Simulation summary

We ran BLYP on La2Pd2Sn [P4/mbm] and found that its mean density of states in a window of roughly ±0.2 eV centred on EF is 0.596 states/eV per atom. When Sb2O3 [P21/m] (at 4 GPa) is calculated with LDA (VWN), the conduction-band effective mass is 0.64 m_0.